Calculated properties

Task: estimate the RPBE//rev-vdW-DF2 result for the reaction 1/3 [CuCl]3(g) + 1/4 (CH3)2NNH2(g) → Cu(s) + 1/4 CH2NH(g) + 1/4 HCN(g) + HCl(g) (remark: this method missed its lab check, putting depositions too far uphill).
Answer: reaction energy without zero-point or thermal corrections 0.43 eV, reaction Gibbs energy at 200 °C with all gaseous species at partial pressures of 1 bar -0.28 eV, reaction Gibbs energy at 300 °C with all gaseous species at partial pressures of 1 bar -0.40 eV and reaction Gibbs energy at 400 °C with all gaseous species at partial pressures of 1 bar -0.53 eV

Q: What does RPBE//rev-vdW-DF2 give for the gas–solid reaction WOCl4(g) + 2 H2(g) → W(s) + 1/2 O2(g) + 4 HCl(g), written per WOCl4 molecule (remark: this method missed its lab check, putting depositions too far uphill)?
A: The reaction energy without zero-point or thermal corrections is 3.58 eV, the reaction Gibbs energy at 200 °C with all gaseous species at partial pressures of 1 bar is 2.50 eV, the reaction Gibbs energy at 300 °C with all gaseous species at partial pressures of 1 bar is 2.27 eV and the reaction Gibbs energy at 400 °C with all gaseous species at partial pressures of 1 bar is 2.05 eV.

Task: estimate the rev-vdW-DF2 result for the reaction Ti(C6H6)2(g) + 2 SiHCl3(g) + 4 H2(g) → TiSi2(s) + 4/3 C6H6(g) + 2 C2H4(g) + 6 HCl(g) (remark: this method missed its lab check, putting depositions too far uphill).
Answer: reaction energy without zero-point or thermal corrections 3.34 eV, reaction Gibbs energy at 200 °C with all gaseous species at partial pressures of 1 bar 1.72 eV, reaction Gibbs energy at 300 °C with all gaseous species at partial pressures of 1 bar 1.33 eV and reaction Gibbs energy at 400 °C with all gaseous species at partial pressures of 1 bar 0.95 eV